Computed values

LDA predicts that O1-nickel(IV) oxide (P3̄m1) (uniaxial [11̄00] strain of -0.8%) (remark: doubtful: it relaxed to a cell whose proportions differ from the given one's by over 8%) has a calculated VBM–CBM gap of 0.68 eV.
WC gives Au2Ge2BiSb (Pm) (-0.5% uniaxial strain along [001]) a DOS near E_F (about ±0.2 eV) of 0.452 states/eV per atom.
rVV10 gives NS₂O (P1̄) (at 2 gigapascals) a calculated E_g (direct) of 2.041 eV.
HSE06 predicts that Mg2La2Sb2N (I4/mmm) has a calculated VBM–CBM gap of 0.00 eV.
PET-OMat-S (machine-learned potential) gives HgAl2 (Fm-3m) a volume of 20.9 Å3/atom.
HSE06 predicts that WMnCoGa (I4/mmm) has a DOS near E_F (about ±0.4 eV) of 0.518 states/eV per atom, a Hill-averaged shear modulus G_H of 92.40 GPa, a Hill Young's modulus E_H of 246.1 GPa, a highest phonon frequency at q = 0 for the cell used in the calculation of 302.2 cm-1, an isotropic Poisson ratio (VRH) of 0.331 and a polycrystalline longitudinal sound velocity of 5.451 km/s.
HSE06 gives Ba2Sb (I4/mmm) (remark: doubtful) a DOS near E_F (about ±0.4 eV) of 0.420 states/eV per atom.
r2SCAN-L predicts that VPdGa2 (P4/mmm) has a formation energy of -0.33 eV per atom.